CeCsO$_{2}$ (#123), +2% axial strain in the [001] direction by PET-OMat-S (machine-learned potential) -> ΔE vs. the undeformed cell 1.086 meV/atom, longitudinal stress in uniaxial tension (+) or compression (−) 0.627 GPa
ordered Sn$_{0.5}$Ge$_{0.25}$Si$_{0.25}$ (#156), (0001) biaxial strain, ε = +0.75% by DFT (PBE) -> unit-cell edge length a 4.360 Å, cell length c 7.104 Å, volumetric mass density 4.801 g/cc, mean nearest-neighbour distance 2.656 Å, shortest Sn nearest-neighbour distance 2.644 Å, longest Sn–neighbour distance in the first coordination sphere 2.696 Å
PbNa$_{2}$GeS$_{4}$ (#12) by DFT (PBEsol) (remark: without LO-TO splitting) -> highest phonon wavenumber at q = 0 (without LO–TO splitting) 266 1/cm
pyrochlore Sn$_{2}$Bi$_{2}$O$_{7}$ by PBE0 -> calculated minimum direct band gap 4.931 eV
Ga5P2As3 (R3m), -4.5% biaxial strain in the (0001) plane by GFN1-xTB (tight binding) -> mean atomic volume 21.9 Å³/atom
Co$_{4}$FeCrGe$_{2}$ (#166) by DFT (PBEsol) -> mean atomic volume 11.3 Å³/atom
RuAs (#186) by r2SCAN meta-GGA -> density of electronic states g(E) within roughly 0.2 eV on either side of the Fermi level 0.574 states/eV per atom, Fermi-surface average of v$_{F}$ 5.232 10⁵ m/s, energy difference ΔE with respect to the Pnma phase 419.9 meV/atom
ScP$_{2}$S$_{4}$I (#123), P = 1.5 GPa by DFT (PBEsol) -> calculated bandgap 0.00 eV